Simulation summary

Compound; Space group; Case; Theory; Remark; Result
gas-phase dissociative electron attachment e⁻ + GaCl2(OMe) → GaCl(OMe)⁻ + Cl; -; -; PBE0-D3(BJ)//ωB97X-D3(BJ); not checked against measurements; thermochemical threshold energy at 0 K 1.54 eV
monoclinic HfO2; P21/c; C_{O} center, threefold O site, charge +4, C relaxed off the site, like an interstitial beside a vacancy, no free-carrier scattering, 1e20 defects/cm³, axes a < b < c; r²SCAN + T-matrix and Boltzmann transport; "this method missed its lab check on dopants that give free carriers; the defect's scattering is probably a little low; the host's anharmonic force constants fit less well than usual"; "lattice thermal conductivity at 300 K (along a) 9.13 W/(m K); lattice thermal conductivity at 300 K (along b) 9.88 W/(m K); lattice thermal conductivity at 300 K (perpendicular to a and b) 8.04 W/(m K)"
Ta2C; P-3m1; Ni migration by the vacancy mechanism, on Ta's site, paired with a vacancy of Ta, rich limits set by the pure elements or spontaneous vacancies, ignoring other compounds; PBEsol on r²SCAN geometries; "the same calculation in r2SCAN missed its lab check; diffusion in real samples may be far faster"; "activation energy of diffusion with equilibrium vacancies (Ta-rich) 8.12 eV; activation energy of diffusion with equilibrium vacancies (C-rich) 7.12 eV"
the gas-phase dissociative electron attachment e⁻ + SiF3(OMe) → SiF2(OMe) + F⁻; -; -; ωB97M-V//ωB97X-D3(BJ); not checked against measurements; thermochemical threshold energy at 0 K 3.71 eV
CH2CHCCH* → CHCHCCH* + H* on the Al-terminated θ-CuAl2(001) surface; -; -; r²SCAN+rVV10//rev-vdW-DF2; the same calculation in rev-vdW-DF2 missed its lab check; "activation barrier from the adsorbed reactant 0.96 eV; energy of the transition state relative to the gas-phase reactant -1.84 eV"
amorphous ternary oxide containing gallium and zinc in a mole ratio of 1 to 2; -; "Ga atom (neighbours O at 1.84, 1.85, 1.88 and 1.95 Å; nearest metal Zn at 2.81 Å; 2.1 Å from the defect) at an O vacancy holding one H (charge 0; as H on metal; the missing O was bonded to 3 Ga; nearest metals Ga at 1.7 Å, Ga at 1.9 Å, Ga at 2.1 Å, Zn at 2.6 Å and Zn at 3.4 Å)"; LAK on r²SCAN geometries; "not checked against measurements; a learned potential made the glass; it may ionize in a larger cell; the isotropic part lacks core polarization; this form is never the stable one in HSE06"; "isotropic ⁶⁹Ga hyperfine coupling 175 MHz; principal ⁶⁹Ga hyperfine value (smallest in size) 159 MHz; principal ⁶⁹Ga hyperfine value (middle in size) 160 MHz; principal ⁶⁹Ga hyperfine value (largest in size) 205 MHz"
surface reaction CH3N(CH2)CH2CN(CH3)CH3(ads) + O(ads) → CH3N(CH)CH2CN(CH3)CH3(ads) + OH(ads) on Ni(111); -; -; rev-vdW-DF2; -; "C-H distance in the transition state (breaking bond) 1.50 Å; H-O distance in the transition state (forming bond) 1.25 Å; magnitude of the transition state's imaginary frequency (rigid slab) 1604 cm-1; net Bader charge on the adsorbate in the transition state -1.21 e; zero-point correction to the forward barrier -0.20 eV"
SiHOH adsorbed on Si-terminated Mo5Si3(110); -; -; rev-vdW-DF2; -; "shortest bond from adsorbate Si to surface Mo 2.54 Å; O-H bond length within the adsorbate 0.97 Å; O-Si bond length within the adsorbate 1.67 Å; Si-H bond length within the adsorbate 1.50 Å"
gaseous SnMeCl3; -; name: trichloro(methyl)tin; ωB97M-V//ωB97X-D3(BJ); -; "Cl 3p share of the orbital emptied by vertical ionization 59 %; C 2p share of the orbital emptied by vertical ionization 32 %; root-mean-square radius of the orbital emptied by vertical ionization 2.4 Å"
low-density amorphous structure of InGaZnO4 at 5.24 grams per cubic centimetre; -; "O atom (bonded to 2 In and 1 Zn; 3.68 Å from the defect) at an O vacancy holding two H (charge 0; as two H on metals; the missing O was bonded to 2 Ga and 2 Zn; nearest metals Ga at 1.8 Å, Zn at 2.1 Å, Ga at 2.7 Å, Zn at 2.7 Å and Zn at 3.6 Å)"; LAK on r²SCAN geometries; "such values missed their lab check; a learned potential made the glass; includes a lasting rearrangement of the glass"; quadrupole coupling C_Q of ¹⁷O 3.09 MHz
initially bare Cu(111), after adsorbing 1.5 F per nm²; -; 0.66 nm² cell; r²SCAN+rVV10; this method missed its lab check on level shifts; "work function 5.15 eV; change in work function from the unmodified surface 0.20 eV"
gas-phase reaction Si(NHtBu)4 → Si(NHtBu)3 + NHtBu; -; -; r²SCAN-D4//PBE0-D3(BJ); not checked against measurements; bond dissociation enthalpy at 298 K 391.1 kJ/mol
AlI2 on Al-terminated RuAl(100) with 20.5 O atoms per nm² preadsorbed; -; 1.07 nm² cell; RPBE//rev-vdW-DF2; "the same calculation in rev-vdW-DF2 missed its lab check on clean surfaces; the surface itself rearranges; the layer rearranges into a lower form than its reference; may include a further rebuilding of the surface"; "formation energy (against Al(s), HI(g) and H2(g)) -4.50 eV; change in adsorption energy from the clean surface (positive if weaker) -1.91 eV"
the aqueous equilibrium [Au(H2O)2]⁺ + C2H4NO2⁻ ⇌ [Au(C2H4NO2)(H2O)] + H2O; -; ligand, in any protonation state: glycinate; ωB97M-V/C-PCM//B3LYP-D4 with no outer waters; the same calculation in ωB97M-V/SMD missed its lab check; log10 of the binding constant at 25 °C 18.0
Na adatom on a freestanding 2H-MoS2 monolayer; -; -; rev-vdW-DF2; "depends on the cell's size; not checked against measurements"; binding energy of the free neutral atom to the sheet (positive if bound) 1.29 eV
amorphous In-Ga-Zn-O (In:Ga:Zn = 1:3:2); -; O atom (neighbours Ga at 1.85 Å (which has 4 O), Zn at 2.10 Å (4 O), In at 2.11 Å (5 O)), defect-free, quenched sample 2, 1 eV broadening, energy scale calibrated to ZnO's measured peak; r²SCAN with a full core hole; "not checked against measurements; a learned potential made the glass"; "peak cross-section of the O K-edge absorption (1st of 2 peaks) 1.13 Mb; peak cross-section of the O K-edge absorption (2nd of 2 peaks) 0.43 Mb"
isolated neutral Cl–Sb diatomic system; -; lowest electronic state found, classical scattering by the repulsive part of the potential, by centre-of-mass energy; scalar-relativistic CCSD(T); not checked against measurements; "momentum-transfer cross section (at 100 eV) 4.50 Å²; momentum-transfer cross section (at 300 eV) 2.65 Å²; momentum-transfer cross section (at 1000 eV) 1.37 Å²"
isolated neutral Ne–Lu diatomic system; -; lowest electronic state found, relative to the separate atoms; scalar-relativistic MP2; not checked against measurements; "interaction energy (2.2 Å apart) 0.805 eV; interaction energy (2.4 Å apart) 0.544 eV; interaction energy (2.6 Å apart) 0.305 eV; interaction energy (2.8 Å apart) 0.263 eV; interaction energy (3 Å apart) 0.178 eV; interaction energy (3.25 Å apart) 0.094 eV"
tantalum nitride TaN; P-6m2; WC-type structure, under a constant hydrostatic tension of 2 GPa, in tension along [0001], other stresses relaxed, stress and strain counted from the hydrostatic state; RPBE; past the first instability in r2SCAN; "true tensile stress (at 32.5% tensile strain) 101.9 GPa; true tensile stress (at 35% tensile strain) 100.5 GPa; true tensile stress (at 37.5% tensile strain) 97.8 GPa"
gaseous SeH(SH); -; name: hydrido(sulfanyl)selenium; ωB97M-V//ωB97X-D3(BJ); not checked against measurements; "vertical ionization energy 9.53 eV; adiabatic ionization energy 8.77 eV; adiabatic electron affinity 0.89 eV; anion vertical detachment energy 2.23 eV"
(100) surface of Si0.5Ge0.5 whose dimers each carry OH on silicon and H on germanium, on alternate sides of the row; -; etch step (*Ge)(*GeH)(*Si)Si(OH) + H2O(g) → (*GeH)(*Si)Si(OH)2 + *GeH (H2O breaking the Si-Ge back bond), at the Si that starts bonded to O at 1.66, Si at 2.36, Ge at 2.39 and Ge at 2.47 Å, whose 2.39 Å bond breaks, 1.22 nm² cell; r²SCAN+rVV10; one random arrangement of the alloy; "length of the new Si-O bond in the product 1.65 Å; length of the new Ge-H bond in the product 1.53 Å"
an extra H atom in amorphous TaN; -; in one cell, at the highest saddle of the easiest endless path, with nearby atoms Ta 1.82, Ta 1.83, Ta 1.85 Å away; r2SCAN meta-GGA; a learned potential made the glass; "Bader charge of H -0.70 e; rough partial volume of H 1.7 Å³; largest displacement of a host atom (one of Ta) 0.53 Å"
an isolated pair of neutral Si and Co atoms; -; lowest electronic state found, head-on collision, by centre-of-mass energy; scalar-relativistic PBE0; not checked against measurements; "distance of closest approach (at 1000 eV) 0.4533 Å; distance of closest approach (at 3000 eV) 0.3004 Å"
cubic Dy2O3; -; La_{Dy} center, on the 8a site with 6 O neighbours at a mean 2.28 Å; DD-RSH-CAM; "less sure for a partly filled d or f shell; the host's gap may be too wide"; "transition level above valence band (0/-1) 6.28 eV; transition level below conduction band (0/-1) 0.46 eV"